Simulation summary

MACE-MPA-0 (machine-learned potential) run on In2PAs (space group R3m, no. 160), +2% uniaxial strain along [11-20] finished: elastic strain energy = 2.274 meV per atom, σ (uniaxial, tension positive) = 1.288 GPa